Formula, Space group, System, Method, Remark, Lowest optical phonon at the zone centre (negative if imaginary) [cm⁻¹]
Na2HgO2, I4/mmm, -, DFT-LDA, doubtful, 124.7
TiGePTe2, -, "2D form, -2% biaxial strain in its plane", PET-OMat-S (machine-learned potential), -, 30.26
LaPd2Ge2, I4/mmm, at 2 GPa, GGA-PBE, -, 50.63
ordered Sn0.5Si0.5C, P63mc, -1.6% biaxial strain in the (0001) plane, PET-OMAD-S+D3(BJ) (machine-learned potential), -, 78.60
ordered Cd0.5Hg0.5S, P3m1, -, GGA-PBEsol, -, 32.57
ordered Ga0.5Al0.5N, R3m, -, GGA-PBE, -, 185.9
3R-WS2, R3m, -, PET-OMAD-S+D3(BJ) (machine-learned potential), -, 290.6
Ba2SnTiO6, P4/mmm, +1.5% biaxial strain in the (001) plane, PET-OMat-S (machine-learned potential), -, -305.9
BaSrHfSnO6, I-4, -, SevenNet-l3i5 (machine-learned potential), -, -40.10
C, Fd-3m, -2% biaxial strain in the (001) plane, PBE+D3(BJ), -, 1342
Mg2PI, R3m, -, PET-OMat-S+D3(BJ) (machine-learned potential), -, 46.76
W2SSeTe2, P3m1, -1.5% biaxial strain in the (0001) plane, SevenNet-0+D3(BJ) (machine-learned potential), -, 15.22
ScGaAl2O6, P-3m1, -, r²SCAN, -, 118.4
CsCl-type RuSi, Pm-3m, +3% biaxial strain in the (110) plane, GGA-PBEsol, -, 142.8
LaBiGa2O6, P4/mmm, -, SevenNet-0 (machine-learned potential), -, -184.0
GeC, Pnnm, -, SevenNet-l3i5 (machine-learned potential), -, 109.0
2H-CuAlO2, P63/mmc, -2.4% biaxial strain in the (0001) plane, GGA-PBE, -, 76.62
InAlSb2, R3m, +2.25% shear strain between [11-20] and [0001], GGA-PBE, -, 39.82
t-Se, -, +0.5% biaxial strain in the (0001) plane, PBE+D3(BJ), -, 123.8
Al4TeSe2S, R3m, -, PBE+D3(BJ), -, 22.27
RhIr5Al6, P4/mmm, -, MACE-MPA-0 (machine-learned potential), -, 53.00
FeSi-type OsSi, P213, "+2% biaxial strain in the (111) plane, other dimensions held", MACE-MPA-0 (machine-learned potential), -, 112.3
ordered Ge0.625Si0.375, P3m1, +1.5% biaxial strain in the (0001) plane, DFT-LDA, -, 55.63
La2ZnVO6, P4/mmm, -, PET-OMat-S (machine-learned potential), -, -97.10